Formula & Space group & experiment & Theory & Remark & Formation energy from the elements [eV atom⁻¹] \\
\hline
CdZnO$_2$ & P3m1 & - & TPSS & doubtful: it includes the strain energy of another functional's geometry & -1.16 \\
Sc$_5$SnBi$_4$ & I4/m & - & PBEsol & - & -0.68 \\
YScAu$_2$Ge$_2$ & P3m1 & - & r2SCAN+D3(BJ)+SOC & doubtful: it includes the strain energy of another functional's geometry & -0.90 \\
Sr$_2$Cu$_2$BiSb & C2/m & - & HSE06 & - & -0.77 \\
HfZrSeTe$_3$ & Cm & - & SCAN+rVV10 & doubtful: it includes the strain energy of another functional's geometry & -1.05 \\
V$_2$Pt$_3$S$_3$Se$_7$ & Cm & - & r2SCAN+D3(BJ)-ATM & doubtful: it includes the strain energy of another functional's geometry & -0.61 \\
Li$_3$TaO$_4$ & Pmn2$_1$ & - & SevenNet-l3i5 (machine-learned potential) & - & -2.49 \\
Hf$_3$Ni$_2$Ge$_4$ & C2/m & - & r2SCAN & - & -0.57 \\
Na$_2$LaSbS$_4$ & P2/m & - & r2SCAN+D3(BJ)-ATM & - & -1.51 \\
Au$_4$Si & I-42m & - & MS0 & doubtful: it includes the strain energy of another functional's geometry & -0.03 \\
Au$_5$Ag$_6$Zn & Immm & - & PET-OMat-S (machine-learned potential) & - & -0.09 \\
Nb$_2$WSi$_2$ & P4/mbm & - & PBEsol & - & -0.56 \\
AlGa$_3$P$_2$Sb$_2$ & Pm & - & PBEsol & - & -0.23 \\
PtNi2Cu3 & Cm & - & PBEsol & - & -0.02 \\
scheelite-type KTcO$_4$ & I4$_1$/a & formation enthalpy -1035.1 kJ/mol (298 K) & LDA & doubtful: it includes the strain energy of another functional's geometry & -1.99 \\
BaCu$_2$S$_2$ & Pnma & - & PBEsol & - & -1.02 \\
YZr$_2$Ni$_9$ & R-3m & - & SevenNet-l3i5 (machine-learned potential) & - & -0.43 \\
Sc$_2$Ge$_2$Se$_5$ & Cm & - & r2SCAN+SOC & doubtful: it includes the strain energy of another functional's geometry & -1.12 \\
Rb2PdPtO4 (rubidium palladium platinum oxide) & Amm2, no. 38 & - & r2SCAN & - & -0.99 \\
Zr4CuSe4S4 & F-43m & - & SevenNet-l3i5 (machine-learned potential) & - & -1.31 \\
Mg$_3$CdTi$_4$N$_8$ & P1 & - & HSE06 & - & -1.26 \\
Zr$_8$Ni$_2$AlGa & P422 & - & N12 & - & -0.37 \\
CmPd3 & Pm-3m & - & PBEsol & not the ground state & -0.79 \\
BiSbGe$_2$O$_7$ & C2 & - & PBEsol & - & -1.54 \\